La3Au8Al3 [P-1, no. 2] / GGA-PBEsol / density of states within about 0.4 eV of the Fermi level: 0.513 states/eV per atom
Cu2ZnAl2 [Pmmn, no. 59] / TM (remark: doubtful: it includes the strain energy of another functional's geometry) / formation energy: -0.10 eV/atom
BaEuCu2Ga4 [Amm2, no. 38] / r2SCAN meta-GGA / density of states within about 0.4 eV of the Fermi level: 0.929 states/eV per atom / spin polarisation near the Fermi level: 56.21 % / shear modulus (Hill average): 25.80 GPa / Young's modulus (Hill average): 66.91 GPa / highest zone-centre vibration of the computed cell: 222.6 cm⁻¹ / largest spin moment on one atom: 6.928 μB
Ta2Ti3C5 [R-3m, no. 166], point defect Ge_{C} (next to 6 Ti), 1 in 20 / MACE-MPA-0 (machine-learned potential) / substitution energy: 2.97 eV
Sn6Sb2TeSe3 [P-1] / HSE06 hybrid DFT / density of states within about 0.4 eV of the Fermi level: 0.417 states/eV per atom
HfVSn2O8 [Immm, no. 71] / vdW-DF2 / volume: 12.6 Å³/atom
ZrAu2 [I4/mmm, no. 139], (100) face, 3.5 Å film / HISS (remark: doubtful: it includes the strain energy of another functional's geometry) / surface energy: 1.82 J/m2
GdPdTl [P-62m] / HSE06 hybrid DFT / magnetic moment: 2.48 μB/atom
HfPt9Sn2 [P4/mmm, no. 123] / r2SCAN+SOC / density of states within about 0.4 eV of the Fermi level: 0.298 states/eV per atom
Pd4Ag [Immm, no. 71], (001) face, 13.8 Å film / GGA-PBEsol / surface energy: 2.02 J/m2
Ti2S3 [R-3] / OFR2 / density of states within about 0.4 eV of the Fermi level: 0.636 states/eV per atom
Co10Ni5Pt [Immm, no. 71] / EAM (force field) / bulk modulus: 182 GPa
Sn4TeS7, neutral point defect V_{Sn} (next to 6 S) in a sheet, 36-atom cell / SCAN+rVV10 (remark: doubtful) / ionization potential: 6.45 eV
In2AlPSbAs [Pm, no. 6] / r2SCAN meta-GGA / hole mass (harmonic mean over directions): 0.119 m_e / median energy of the optical transitions: 3.974 eV / energy of mixing from In2AlPAs2 and In2AlPSb2 in the Pm structure: 4.465 meV/atom
MgAg8In2 [C2/m], (100) surface, 21.5 Å film / r2SCAN meta-GGA / surface energy: 0.85 J/m2
InSbSe [Pm, no. 6] / PET-OMAD-S+D3(BJ) (machine-learned potential) / volume: 30.2 Å³/atom
cubic cesium hafnium bromide / HSE06 hybrid DFT / computed smallest direct gap: 4.522 eV
NiTa2O6 (nickel tantalate) [P42/mnm, no. 136], point defect Rh_{Ni}, 1 in 4 / r2SCAN meta-GGA (remark: doubtful: the moment doesn't fit the electron count, so bands are partly filled on this k-mesh) / net spin moment of the cell: 6.107 μB / largest spin moment on one atom: 1.668 μB
SrRh4Si3 [P4/mmm], neutral Sr interstitial, 32-atom cell, from the pure elements / rev-vdW-DF2 (remark: doubtful: it includes the strain energy of another functional's geometry) / formation energy: 4.88 eV
CaZr2Pd9 [P4/mmm, no. 123], point defect Ta_{Zr}, 1 in 4 / GGA-PBEsol / substitution energy: 1.10 eV
Mg2CdTe3 [Cc], Bi substituting for Te (site 1 of 3), 1 in 18 / GGA-PBEsol / net spin moment of the cell: 1 μB / largest spin moment on one atom: 0.249 μB
Zr5Sb3S [P-31m, no. 162], neutral point defect V_{Sb}, 54-atom cell, from the pure elements / OFR2 (remark: doubtful: it includes the strain energy of another functional's geometry) / formation energy: 3.30 eV
Zr2VN2 [C2/m], (110) surface, 16.4 Å film / GGA-PBEsol / surface energy: 2.84 J/m2
Fr2VOF5 [I4mm], S substituting for O, 1 in 4 / r2SCAN meta-GGA / computed widest gap near the Fermi level: 1.921 eV / computed gap between filled and empty levels: 1.921 eV
LaZn5Ga2 [Immm, no. 71], point defect Al_{Ga}, 1 in 8 / GGA-PBEsol / substitution energy: 0.29 eV
Mg2ZrRh [F-43m] / LDA (VWN) / density of states within about 0.4 eV of the Fermi level: 0.872 states/eV per atom
Pd15PtGe8Si8 [I4mm] / r2SCAN+D3(BJ) / density of states within about 0.4 eV of the Fermi level: 0.253 states/eV per atom
double perovskite Ca2CrSbO6 / GGA-PBEsol (remark: without LO-TO splitting) / highest zone-center phonon: 694 cm-1
AuCu2In [I-4m2, no. 119], neutral point defect V_{Au}, 36-atom cell / r2SCAN meta-GGA / mean outward shift of the defect site's first shell of neighbours: -0.043 Å / largest shift of a host atom: 0.244 Å
Rb2HOBr [P21/m, no. 11], (010) face, 11.0 Å film / HISS / computed band gap: 5.05 eV
ScInGa2O6 [Cm], S substituting for O (next to 3 Ga), 1 in 18 / DD-r2SCANH / computed widest gap near the Fermi level: 4.400 eV / computed gap between filled and empty levels: 4.400 eV
Ta5NbAs3P3 [P3m1, no. 156], point defect C_{P} (site 1 of 3), 1 in 9 / r2SCAN meta-GGA / density of states within about 0.4 eV of the Fermi level: 0.241 states/eV per atom